Calculated properties

Task: estimate the r2SCAN+rVV10 result for trigonal TaBS (space group P-3m1, trigonal).
Answer: calculated single-layer band gap 0.00 eV